Calculated properties

Calculations on an O atom (bonded to 1 In and 2 Ga; 3.22 Å from the defect) at interstitial H (charge -1; as a hydroxyl; nearest metals Ga at 2.4 Å, Zn at 2.5 Å, Ga at 2.7 Å, In at 2.9 Å and Zn at 3.0 Å) in low-density a-InGaZnO4 (ρ = 5.53 g/cm³) with HSE06 on r2SCAN geometries (remark: such values missed their lab check; a learned potential made the glass; metals trap two of the electrons, and in HSE06 such forms are almost never as stable as charge +1; includes a lasting rearrangement of the glass) yield a quadrupole coupling C_Q of ¹⁷O of 6.13 MHz. With HSE06 on r2SCAN geometries, we obtain for an O atom (bonded to 4 In at 2.17 to 2.22 Å) in amorphous In-Ga oxide (In:Ga = 2:1) (defect-free, quenched sample 2) (remark: such values missed their lab check; a learned potential made the glass) a quadrupole coupling C_Q of ¹⁷O of 2.20 MHz. Calculations on an O atom (bonded to 2 In and 2 Zn at 2.00 to 2.26 Å) in non-crystalline In–Ga–Zn oxide with [In]:[Ga]:[Zn] = 1:1:2 (defect-free, quenched sample 4) with DFT-r2SCAN (remark: such values missed their lab check; a learned potential made the glass) yield a quadrupole coupling C_Q of ¹⁷O of 4.21 MHz and a field-gradient asymmetry η of 0.55. With LAK on r2SCAN geometries, we obtain for an O atom (bonded to 1 In and 3 Zn; 2.86 Å from the defect) at interstitial H (charge -1; as a hydroxyl; nearest metals Zn at 2.3 Å, Zn at 2.3 Å, Zn at 2.5 Å, In at 2.6 Å and Ga at 2.7 Å) in non-crystalline In–Ga–Zn oxide with [In]:[Ga]:[Zn] = 5:1:6 (remark: such values missed their lab check; a learned potential made the glass; it may ionize in a larger cell; metals trap two of the electrons, and in HSE06 such forms are almost never as stable as charge +1; includes a lasting rearrangement of the glass) a quadrupole coupling C_Q of ¹⁷O of -2.79 MHz. With LAK on r2SCAN geometries, we obtain for an O atom (bonded to 1 In and 2 Zn; 3.45 Å from the defect) at an O vacancy (charge 0; the missing O was bonded to 1 In and 2 Ga; nearest metals Ga at 1.5 Å, Ga at 1.6 Å, In at 2.7 Å, Zn at 3.3 Å and In at 3.5 Å) in non-crystalline In–Ga–Zn oxide with [In]:[Ga]:[Zn] = 1:3:2 (remark: such values missed their lab check; a learned potential made the glass) a quadrupole coupling C_Q of ¹⁷O of 5.85 MHz. With LAK on r2SCAN geometries, we obtain for an O atom (bonded to 4 In; 3.20 Å from the defect) at interstitial H (charge +1; as a hydroxyl; nearest metals In at 2.5 Å, In at 2.7 Å, In at 2.8 Å, In at 2.8 Å and In at 2.9 Å) in amorphous In-Zn oxide (In:Zn = 5:1) (remark: such values missed their lab check; a learned potential made the glass) a quadrupole coupling C_Q of ¹⁷O of -1.24 MHz. With LAK on r2SCAN geometries, we obtain for an O atom (bonded to 1 In, 1 Ga and 1 Zn; 2.62 Å from the defect) at an O vacancy holding two H (charge 0; as two H on metals; the missing O was bonded to 2 Ga and 1 Zn; nearest metals Ga at 1.9 Å, Zn at 1.9 Å, Ga at 2.2 Å, Ga at 2.8 Å and In at 3.6 Å) in amorphous In-Ga-Zn oxide (In:Ga:Zn = 2:1:1) (remark: such values missed their lab check; a learned potential made the glass; includes a lasting rearrangement of the glass) a quadrupole coupling C_Q of ¹⁷O of 4.82 MHz. With DFT-r2SCAN, we obtain for an O atom (bonded to 2 In and 1 Zn; 3.25 Å from the defect) at an O vacancy (charge 0; the missing O was bonded to 2 In and 2 Ga; nearest metals In at 2.1 Å, In at 2.1 Å, Ga at 2.1 Å, Ga at 2.4 Å and In at 3.5 Å) in non-crystalline In–Ga–Zn oxide with [In]:[Ga]:[Zn] = 3:2:1 (remark: such values missed their lab check; a learned potential made the glass) a quadrupole coupling C_Q of ¹⁷O of 4.16 MHz and a field-gradient asymmetry η of 0.40. With DFT-r2SCAN, we obtain for an O atom (bonded to 3 In; 2.87 Å from the defect) at an O vacancy holding two H (charge 0; as two H on metals; the missing O was bonded to 1 In and 2 Ga; nearest metals Ga at 1.8 Å, In at 2.2 Å, Ga at 2.5 Å, Ga at 2.9 Å and Ga at 3.5 Å) in amorphous InGaO_x (In/Ga = 3/1) (remark: such values missed their lab check; a learned potential made the glass) a quadrupole coupling C_Q of ¹⁷O of 4.97 MHz and a field-gradient asymmetry η of 0.22.